Simulation summary

Crystal & Symmetry & System & Theory & Remark & ΔE$_{f}$ [eV] \\
\hline
stishovite (SiO$_{2}$) & P4$_{2}$/mnm & neutral point defect Vac$_\text{O}$, 24-atom supercell, Si-rich conditions & r2SCAN+rVV10 & doubtful: it includes the strain energy of another functional's geometry & 2.6 \\
ordered Sn$_{0.125}$Si$_{0.875}$C & Pm & neutral point defect Vac$_\text{C}$ (site 6 of 8), 32-atom supercell, elemental reference states & DFT (PBEsol) & - & 3.9 \\
Hf7TiC4N4 & Pmm2 & neutral N-on-C antisite (next to 4 Hf and 2 Ti), 32-atom cell, from the pure elements & MACE-MPA-0 (machine-learned potential) & - & -1.6 \\
GaB$_{6}$As & C2 & neutral point defect As$_\text{Ga}$ (site 1 of 2), 32-atom supercell, elemental reference states & PET-OMat-S (machine-learned potential) & - & -0.6 \\
MgZnGe2O6 & Pmc21 & neutral Mg-on-Zn antisite, 40-atom cell, from the pure elements & PET-OMat-S (machine-learned potential) & - & -2.8 \\
beta-Nb$_{2}$N & P-31m & neutral point defect Vac$_\text{Nb}$, 27-atom supercell, N-rich conditions & DFT (PBEsol) & - & 1.6 \\
Al3SbP2 & Cc & neutral Sb-on-Al antisite (site 1 of 3), 36-atom cell, from the pure elements & DFT (PBE) & - & 2.4 \\
hexagonal diamond Si & P63/mmc & neutral H interstitial, 36-atom cell, from the pure elements & DFT (PBE) & doubtful: it includes the strain energy of another functional's geometry & 1.6 \\